DFT results

Crystal	Symmetry	Case	Theory	Remark	Highest phonon wavenumber at q = 0 (without LO–TO splitting) [cm⁻¹]
Cs2NaInBr6	No. 225	-	GGA-PBEsol	without LO-TO splitting	181
Ca5B3O9F	No. 8	at 6 GPa	GGA-PBEsol	without LO-TO splitting	1368
Al2SSe2	No. 12	-	GGA-PBEsol	without LO-TO splitting	431
Cu2Ge	No. 225	-	DFT-LDA	without LO-TO splitting	236
MgCd5S2Te4	No. 156	at 1.5 GPa	HISS	without LO-TO splitting	384
Cs2Ga2BrCl5	No. 1	+2% biaxial strain in the (001) plane, other dimensions held	GGA-PBEsol	without LO-TO splitting	354
aluminium orthovanadate	No. 216	-	GGA-PBEsol	without LO-TO splitting	1033
Sb2Se2Te	No. 166	-3% uniaxial strain along [11-20], other dimensions held	r2SCAN+D3(BJ)	without LO-TO splitting	204